Calculated properties

ZrTiPd2 (P4/mmm)
functional: HSE03
electronic density of states near the Fermi level (within about 0.2 eV): 0.660 states/eV per atom
mean Fermi velocity ⟨vF⟩: 4.767 10⁵ m/s

Ag3Cu3Ga2 (Pmmm, No. 47)
functional: GGA-PBEsol
B0: 127 GPa

CdGeP2 chalcopyrite
functional: GLLB-SC
theoretical lowest direct band-gap energy E_dir: 1.588 eV
experimental value: band gap 1.8 eV (chalcopyrite, 298 K)

CdAsP (C2, No. 5), at 1 GPa
functional: SCAN+rVV10
electronic density of states near the Fermi level (within about 0.2 eV): 0.283 states/eV per atom